Computed values

strontium digallide (space group P6/mmm), (10-11) surface plane by r²SCAN+rVV10 → workfunction 3.44 eV
FeCu3S4 (space group P3m1) by r²SCAN → largest atomic magnetic moment 3.23 μB, magnetization 0.00 T, unsigned degree of spin polarisation at E_F 0.00 %, magnetic energy difference ΔE = E_other − E_FM (lowest-energy other order) -135 meV per magnetic atom
Nb3LaO9 (space group P21/m) by HSE → calculated E_g 4.98 eV; vs experimental value: Nb3LaO9 (perovskite): band gap 3.22 eV
IrFe3 (space group P63/mmc) by r²SCAN → mean E_vac for a set of vacancies 2.01 eV
copper selenite (space group P-1) by r²SCAN → modulus of rigidity (G) 18 GPa, E-modulus 43 GPa
Ni2NdSrGe4 (space group Amm2), (100) surface plane, spin-restricted by r²SCAN → γ_surf 1.05 J m⁻²
AlAuCd2Se4 (space group I-42m) by DD-RSH-CAM with spin-orbit coupling → calculated smallest vertical gap relative to the band gap E_g, both from DD-RSH-CAM 0.00 eV
Cu4NaS4 (space group P-3m1) by r²SCAN → net magnetization 0.00 Bohr magnetons per atom
Sc2TeI2 (space group R-3m), (0001) surface by r²SCAN+D4 → workfunction 3.64 eV
Al5Pt3Sr2 (space group Ibam), V(Sr)[0] defect, at the Sr-rich extreme by r²SCAN → formation enthalpy 2.99 eV
Nb4ZrCu8Y3Sr8O32 (space group Cm) by r²SCAN → largest atomic magnetic moment 0.44 μB, magnetization 0.00 T, unsigned degree of spin polarisation at E_F 0.00 %
double perovskite TiNiLa2O6 by r²SCAN+U+rVV10 → ΔH_f -3.26 eV/atom